Crystal, Symmetry, Theory, Result
Ca2NiMnCm2O8, Cm, r²SCAN+U, ΔH_f -2.84 eV per atom
SrCF, C2/m, r2SCAN, "ratio of bulk to shear moduli (K/G) 3.13; v_l 4.69 km/s; transverse speed of sound 2.22 km/s; Debye sound velocity v_D 2.50 km/s; θ_D 285 K; κ_L,min 0.75 W/m·K"
Y3AuAl3, C2/m, r2SCAN, elastic stiffness C11 141 GPa; elastic stiffness C12 52.5 GPa; elastic stiffness C13 47.0 GPa; elastic stiffness C22 125 GPa; elastic stiffness C23 55.4 GPa; elastic stiffness C33 122 GPa
La3Ni2Rh2Ge4, Immm, r2SCAN, lanthanum 5d occupation number per atom 2.1; centre of gravity of the occupied La 5d states with respect to the Fermi energy -2.47 eV; lanthanum 4f occupation number per atom 0.2; centre of gravity of the occupied La 4f states with respect to the Fermi energy -1.65 eV; rhodium 4d occupation number per atom 8.3; centre of gravity of the occupied Rh 4d states with respect to the Fermi energy -2.89 eV